Simulation summary

h-BN, Pt at the B position by DD-RSH-CAM => nearest-neighbour distance dNN of Pt (neighbour: N), charge -2 2.10 angstrom, platinum displacement from the lattice site in the -2 charge state 1.35 angstrom, nearest-neighbour distance dNN of Pt (neighbour: N), charge -3 2.02 angstrom, platinum displacement from the lattice site in the -3 charge state 1.07 angstrom
hydroxylated α-Al2O3(0001) (15.3 bridging OH/nm²), N atom (in C6H17HfN2O; bonded to 2 C and Hf; one of 2 alike) of the adsorbed product of the step O-Hf(NEtMe)3* + H2O → O-Hf(NEtMe)2(OH)* + HNEtMe (earlier: Hf(NEtMe)4 binds at O-H and loses NEtMe as HNEtMe), 0.73 nm⁻² coverage by PBEsol ΔSCF on r2SCAN+rVV10 geometries (remark: not checked against measurements; the product may have lower forms) => ΔBE(N 1s) relative to N bonded to 2 C and 1 Hf in Hf(NEtMe)4(g) -1.35 eV
zinc-blende Si0.5Ge0.5, interstitial C, an ordered alloy, charge +1, spin 1/2, about C2v symmetry, nucleus: C with 2 Si at 1.84 Å and 1 Ge at 1.88 Å, part of the defect and with the most spin by HSE06 (remark: sensitive to the k-mesh; rough, as it's sensitive to the k-mesh) => ¹³C hyperfine A-tensor eigenvalue closest to zero 13.4 MHz, middle principal component of the carbon-13 HFC tensor (ordered by magnitude) 13.9 MHz, largest-magnitude principal component of the carbon-13 HFC tensor 169 MHz, core-polarization contribution to the ¹³C isotropic hyperfine coupling constant -62.0 MHz
(1 1 10)/[1-10] STGB in C11b WSi2 by PBEsol with spin–orbit coupling + Landauer transport (remark: the same calculation in r2SCAN missed its lab check on pure metals' clean boundaries; sensitive to the cell, as the crystal has few channels) => specific resistance 7.64 fΩ m², average probability of electron reflection 54.9 %, Landauer G/A 0.07184 ×10¹⁵ S/m²
a-InGaZnO (In:Ga:Zn = 2:2:1), non-defective by HSE06 on r2SCAN geometries (remark: such values missed their lab check; a learned potential made the glass) => mean size of the quadrupole coupling C_Q of ⁶⁷Zn (highest of 8 quenched samples) 25.1 MHz, scatter (1σ) of the mean size of the quadrupole coupling C_Q of ⁶⁷Zn (over 8 quenched samples) 2.3 MHz, mean size of the quadrupole coupling C_Q of ⁷¹Ga (mean over 8 quenched samples) 16.7 MHz, mean size of the quadrupole coupling C_Q of ⁷¹Ga (lowest of 8 quenched samples) 15.5 MHz, mean size of the quadrupole coupling C_Q of ⁷¹Ga (highest of 8 quenched samples) 17.7 MHz, scatter (1σ) of the mean size of the quadrupole coupling C_Q of ⁷¹Ga (over 8 quenched samples) 0.7 MHz
the gas-phase dissociative electron attachment e⁻ + CF3CF=CH2 → CF3CCH2 + F⁻, parent molecule: 2,3,3,3-tetrafluoropropene by CCSD(T)//ωB97X-D3(BJ) (remark: not checked against measurements) => reaction threshold energy from thermochemistry at 0 K 1.91 eV
fluorinated monoclinic ZrO2(-111) (restructured, F-bearing) after a surface uptake of 1.5 HF nm⁻², A = 1.33 nm² per surface cell by r2SCAN+rVV10 => mean Bader charge per added fluorine atom bonded to 2 Zr -0.75 e, r(F-Zr), average bond length for added F atoms bonded to 2 Zr 2.149 angstrom
RhSi (Pnma), randomly placed Si atoms on Rh sites, 3.0 per 100 lattice sites, or 6% of the Rh sites by PBEsol (remark: a cell changed shape, which a film might not allow) => typical nearest-neighbour Rh–Rh separation 2.81 angstrom, typical distance d(Rh–Si) to the closest Si atom 2.38 angstrom, typical nearest-neighbour Si–Si separation 2.66 angstrom
aqueous cleavage of the Si-O bond of Si(OH)3-OCH3 (a cluster model of deposited SiO2) by acid hydrolysis with H3O⁺, with 3 extra explicit water molecules and 1 M etchant, via an associative route by DLPNO-CCSD(T)/CBS//B3LYP-D4 plus ωB97M-V/SMD solvation (remark: this method missed its lab check; the change with temperature is unreliable; probably too high, as the hydronium must stay beside the bond) => log10 of the Eyring rate constant per bond (s⁻¹) at 80 °C and 1 M etchant 0.6, log10 of the Eyring rate constant per bond (s⁻¹) at 160 °C and 1 M etchant 0.9
diamond cubic Si (Fd-3m), Ge on Si's site next to Zn on Si's site, charge -1, spin 1/2, about Cs symmetry, nucleus: Zn with 3 Si at 2.35 Å and 1 Ge at 2.55 Å, part of the defect, 2.55 Å from the atom with the most spin by PBEsol on HSE06 geometries (remark: sensitive to the k-mesh; the isotropic part lacks core polarization) => isotropic part of the zinc-67 hyperfine coupling 1.69 MHz, ⁶⁷Zn dipolar hyperfine coupling T (A∥ = a_iso + 2T) 7.34 MHz
wurtzite-structured Ga0.67Sc0.33N(0001) thin film with titanium (0001) top and bottom electrodes shorted together, 8 cation layers thick, ordered alloy with zigzag minority-cation chains, hcp Ti strained to match the film, single domain by PBEsol on r2SCAN+rVV10 geometries (remark: the same calculation in r2SCAN+rVV10 missed its lab check; an electrode reconstructed; an interface reacted; includes any change in the interface's bonding) => change in electron barrier height on polarisation reversal (pointing away from the electrode minus towards it) -0.55 eV
atomic Br adsorbed on bare W(110), coverage 0.88 per nm² by r2SCAN+rVV10 => shortest Br-W bond length between adsorbate and surface 2.64 angstrom